{"formula": "near-interface H-decorated P_C defect in the polar-face SiO2/4H-SiC stack", "case": "in the 4H-SiC, 3.8 Å away from interface 1 with SiO2, Si face (0001)", "xc": "DFT-HSE06", "remark": "one site in one model; this method missed its lab check", "isotropic H-1 hyperfine coupling of the atom with the most spin (charge state +1) [MHz]": 778.7}